amorphous phase of InGaZnO4 (3 K/ps quench), Zn atom (bonded to 4 O; 3.52 Å from the defect) at interstitial H (charge -1; as H on metal; nearest metals Zn at 1.6 Å, Zn at 1.8 Å, Ga at 3.0 Å, Zn at 3.4 Å and Zn at 3.4 Å) / HSE06 on r²SCAN geometries (remark: such values missed their lab check; a learned potential made the glass; usually not the lowest form at this charge; includes a lasting rearrangement of the glass) / nuclear quadrupole coupling constant C_Q of ⁶⁷Zn -24.3 MHz